First-principles data

GFN1-xTB (tight binding) run on As2 Ga3 P1 (space group Imm2) finished: mean atomic volume = 23.5 Å^3/atom
DFT (PBEsol) run on ordered Sn0.75Ge0.25O2 (space group Immm), neutral O monovacancy (V_O) (site 1 of 3), 24-atom host supercell, chemical potentials taken from the elemental phases finished: defect formation energy = 4.06 eV
DFT (PBE) run on Ba2 Hf1 O6 Zr1 (space group P4/mmm) finished: mean atomic volume = 15.0 Å^3/atom
DFT (PBEsol) run on full-Heusler Co2MnGa(110), 6.0 Å thick film finished: γ_surf = 2.43 J/m²
SevenNet-l3i5 (machine-learned potential) run on C5 Hf7 Ti1 (space group Cm) finished: transverse elastic wave velocity in the polycrystal = 2.699 km/s, elastic-constant Debye temperature T_D = 362.2 K
PET-MAD-S 1.6 (machine-learned potential) run on C1 Si3 (space group P3m1), neutral C self-interstitial (C_i), 36-atom host supercell, Si-rich regime finished: defect formation energy = -0.07 eV
r2SCAN meta-GGA run on Hf4 S3 Se1 Te4, neutral Te monovacancy (V_Te) (site 2 of 2) in a sheet, supercell of 36 atoms (remark: doubtful) finished: vacuum work function = 4.58 eV
HSE06@PBE run on La1 O4 Ta1 (space group C2/m) finished: calculated energy band gap = 5.52 eV
DFT (PBEsol) run on ordered Hf0.4Zr0.6N (space group C2/m), neutral Hf monovacancy (V_Hf), 30-atom host supercell, chemical potentials taken from the elemental phases finished: defect formation energy = 2.88 eV
PBE+D3(BJ) run on AgScBr4 (space group R-3m) (remark: doubtful) finished: DOS near E_F (about ±0.4 eV) = 0.896 states/eV per atom
DFT (PBEsol) run on t-ZrO2(100), 10.8 Å thick film finished: valence band maximum below the vacuum level = 5.81 eV
PET-MAD-S 1.6 (machine-learned potential) run on rutile GeO2(100) (space group P42/mnm), 11.1 Å thick film finished: γ_surf = 1.16 J/m²
DFT (PBE) run on ordered KCl0.6Br0.4 (space group Immm) finished: hole effective mass (harmonic mean over directions) = 1.868 mₑ
EAM (force field) run on L11 CuNi(11-20) (space group R-3m), 5.0 Å thick film finished: γ_surf = 2.81 J/m²
DFT (PBE) run on chalcopyrite CuGaS2(110) (space group I-42d), 9.5 Å thick film finished: average nearest-neighbor distance ⟨d_NN⟩ = 2.279 Å, geometric slab thickness excluding atomic radii = 8.308 Å, min. internuclear distance = 2.218 Å
r2SCAN meta-GGA run on ordered Sc0.6Al0.4N (space group C2/m), neutral Sc monovacancy (V_Sc) (site 2 of 2), supercell of 30 atoms (remark: doubtful: the moment doesn't fit the electron count, so bands are partly filled on this k-mesh) finished: cell spin magnetic moment = 1.586 Bohr magnetons, largest local magnetic moment (spin contribution) = 0.466 Bohr magnetons